We ran HSE06 on a Mg self-interstitial (Mg_i) in Bi2MgO4 (space group C2/m, no. 12) (remark: further charges may be stable) and found that its (2+/+) double donor level above the valence band is 2.82 eV, its (2+/+) double donor level below the conduction band is 0.41 eV, its (+/0) donor level above the valence band is 3.18 eV and its (+/0) donor level below the conduction band is 0.05 eV.

When FeIBr5 (space group C2/c, no. 15) is calculated with r2SCAN+U+rVV10, the volume is 34.0 Å³ per atom.